First-principles data

We ran r²SCAN+rVV10 on Zr6MnSi2 (P-62m) and found that its density of states within about 0.4 eV of the Fermi level is 0.997 states/eV per atom.